[r2SCAN] a-InGaO (In:Ga = 3:1), O atom (bonded to 1 In and 2 Ga; 3.00 Å from the defect) at an O vacancy (charge +2; the missing O was bonded to 3 In and 1 Ga; nearest metals Ga at 1.9 Å, In at 2.3 Å, In at 2.5 Å, In at 2.5 Å and In at 3.4 Å) (remark: such values missed their lab check; a learned potential made the glass; includes a lasting rearrangement of the glass): nuclear quadrupole coupling constant C_Q of ¹⁷O = 6.03 MHz, asymmetry ηQ of the quadrupole coupling tensor = 0.20
[LAK on r2SCAN geometries] amorphous In-Ga-Zn oxide (In:Ga:Zn = 1:1:2), O atom (bonded to 1 Ga and 3 Zn at 1.85 to 2.24 Å), defect-free, quenched sample 6 (remark: such values missed their lab check; a learned potential made the glass): nuclear quadrupole coupling constant C_Q of ¹⁷O = -2.64 MHz
[r2SCAN] low-density amorphous InGaZnO4 (5.53 g/cm³), O atom (bonded to 2 In and 2 Zn; 2.86 Å from the defect) at interstitial H (charge -1; as H on metal; nearest metals In at 1.9 Å, In at 2.0 Å, Zn at 2.2 Å, Ga at 3.2 Å and Zn at 3.3 Å) (remark: such values missed their lab check; a learned potential made the glass; usually not the lowest form at this charge): nuclear quadrupole coupling constant C_Q of ¹⁷O = 2.11 MHz, asymmetry ηQ of the quadrupole coupling tensor = 0.69
[r2SCAN] a-InGaZnO (In:Ga:Zn = 2:2:1), O atom (bonded to 3 In and 1 Ga at 2.09 to 2.18 Å), melt-quench model no. 2, without defects (remark: such values missed their lab check; a learned potential made the glass): nuclear quadrupole coupling constant C_Q of ¹⁷O = 1.59 MHz, asymmetry ηQ of the quadrupole coupling tensor = 0.46
[r2SCAN] a-InZnO (In:Zn = 1:2), O atom (bonded to 1 In and 4 Zn; to 1 In and 3 Zn without the defect; 3.77 Å from the defect) at interstitial H (charge +1; as a hydroxyl; nearest metals Zn at 2.5 Å, Zn at 2.5 Å, In at 2.7 Å, In at 2.9 Å and Zn at 3.1 Å) (remark: such values missed their lab check; a learned potential made the glass; includes a lasting rearrangement of the glass): nuclear quadrupole coupling constant C_Q of ¹⁷O = 1.98 MHz, asymmetry ηQ of the quadrupole coupling tensor = 0.55
[HSE06 on r2SCAN geometries] a-InGaZnO (In:Ga:Zn = 10:1:1), O atom (bonded to 4 In; 3.38 Å from the defect) at interstitial H (charge +1; as a hydroxyl; nearest metals In at 2.5 Å, In at 2.6 Å, In at 2.7 Å, In at 2.9 Å and In at 3.1 Å) (remark: such values missed their lab check; a learned potential made the glass; includes a lasting rearrangement of the glass): nuclear quadrupole coupling constant C_Q of ¹⁷O = 1.03 MHz
[r2SCAN] a-InGaZnO (In:Ga:Zn = 3:2:1), O atom (bonded to 3 In; 1.65 Å from the defect) at an O vacancy holding two H (charge +2; as one H on metal and a hydroxyl; the missing O was bonded to 2 In, 1 Ga and 1 Zn; nearest metals Ga at 1.9 Å, Zn at 2.4 Å, In at 2.7 Å, In at 3.0 Å and In at 3.7 Å) (remark: such values missed their lab check; a learned potential made the glass): nuclear quadrupole coupling constant C_Q of ¹⁷O = 3.14 MHz, asymmetry ηQ of the quadrupole coupling tensor = 0.27
[r2SCAN with semicore states] a-InGaZnO (In:Ga:Zn = 2:1:1), O atom (bonded to 1 In and 2 Zn at 1.92 to 2.05 Å), melt-quench model no. 5, without defects (remark: such values missed their lab check; a learned potential made the glass; the sign means little, as η is near 1): nuclear quadrupole coupling constant C_Q of ¹⁷O = 4.74 MHz
[HSE06 on r2SCAN geometries] a-GaZnO (Ga:Zn = 2:1), O atom (bonded to 2 Ga and 1 Zn at 1.79 to 1.96 Å), melt-quench model no. 1, without defects (remark: such values missed their lab check; a learned potential made the glass): nuclear quadrupole coupling constant C_Q of ¹⁷O = 6.01 MHz
[r2SCAN] a-InGaZnO (In:Ga:Zn = 2:1:2), O atom (bonded to 1 In, 1 Ga and 1 Zn; 3.10 Å from the defect) at an O vacancy (charge 0; the missing O was bonded to 1 In, 1 Ga and 2 Zn; nearest metals Zn at 1.5 Å, Ga at 1.7 Å, In at 1.9 Å, Zn at 2.6 Å and Zn at 3.6 Å) (remark: such values missed their lab check; a learned potential made the glass): nuclear quadrupole coupling constant C_Q of ¹⁷O = 3.81 MHz, asymmetry ηQ of the quadrupole coupling tensor = 0.80
[HSE06 on r2SCAN geometries] non-crystalline In2O3, O atom (bonded to 4 In at 2.11 to 2.23 Å), melt-quench model no. 1, without defects (remark: such values missed their lab check; a learned potential made the glass; the sign means little, as η is near 1): nuclear quadrupole coupling constant C_Q of ¹⁷O = -2.20 MHz
[LAK on r2SCAN geometries] a-InZnO (In:Zn = 1:3), O atom (bonded to 2 In and 2 Zn; 3.98 Å from the defect) at interstitial H (charge -1; as a hydroxyl; nearest metals Zn at 2.4 Å, Zn at 2.5 Å, Zn at 2.6 Å, Zn at 2.6 Å and Zn at 2.7 Å) (remark: such values missed their lab check; a learned potential made the glass; it may ionize in a larger cell; metals trap two of the electrons, and in HSE06 such forms are almost never as stable as charge +1): nuclear quadrupole coupling constant C_Q of ¹⁷O = 3.17 MHz